Calculated properties

With r2SCAN, we obtain for Y₄SeTe₂ (R-3m) a K0 of 61 GPa. With PET-OMAD-S (machine-learned potential), we obtain for NaAgTa₂N₄ (C2) (C2 order) a K0 of 96 GPa. With SevenNet-l3i5 (machine-learned potential), we obtain for Sc3RhNi2Ge3 (Amm2) a K0 of 127 GPa. With PET-MAD-S 1.6 (machine-learned potential), we obtain for BaNaBiTe₃ (P2₁/m) a K0 of 23 GPa. Calculations on cubic HfO2 (Fm-3m) with PBEsol yield a K0 of 272 GPa. When HfO2 (PbCl2 type, Pnma) is measured, the bulk modulus is 340 GPa. Calculations on RbCaLuF6 (P-6) with PBEsol yield a K0 of 79 GPa. Calculations on MgErIr₄ (F-43m) with MACE-MPA-0 (machine-learned potential) yield a K0 of 204 GPa. With HSE06, we obtain for Ti₄NbMoNi₂ (P4/mmm) a K0 of 162 GPa. With MACE-MPA-0 (machine-learned potential), we obtain for TaSiNi12Ga2 (I4/mmm) a K0 of 191 GPa. With PET-OMat-S (machine-learned potential), we obtain for HfZrNbN₃ (P3m1) a K0 of 255 GPa. With PBEsol, we obtain for KNa2AgO2 (I4/mmm) a K0 of 41 GPa. Calculations on PtAl (R-3m) with r2SCAN yield a K0 of 192 GPa. With PBEsol, we obtain for indium bismuthide (Fm-3m) a K0 of 51 GPa. Calculations on ScIrRu2 (P4/mmm) with PBEsol yield a K0 of 241 GPa. With PBEsol, we obtain for BaOsF₆ (R-3m) a K0 of 55 GPa. Calculations on TaRu₃ (Pm-3m) (on the lattice of VRu3) with PBEsol+SOC yield a K0 of 423 GPa.